r2SCAN meta-GGA gives ZrV2P (space group Cmcm, No. 63) an occupation n_4d per Zr atom of 3.2, a centroid of the occupied Zr 4d PDOS (EF = 0) of -1.86 eV, an occupation n_3d per V atom of 4.0, a centroid of the occupied V 3d PDOS (EF = 0) of -1.52 eV, an occupation n_3p per P atom of 3.7 and a centroid of the occupied P 3p PDOS (EF = 0) of -4.68 eV.

r2SCAN+rVV10 predicts that RhTe6I3 (space group R-3c) has an occupation n_4d per Rh atom of 8.3, a DOS-weighted average of E − E_VBM over occupied Rh 4d states of -2.32 eV, an occupation n_5s per Te atom of 1.9, a DOS-weighted average of E − E_VBM over occupied Te 5s states of -11.01 eV, an occupation n_5p per Te atom of 3.9 and a DOS-weighted average of E − E_VBM over occupied Te 5p states of -2.89 eV.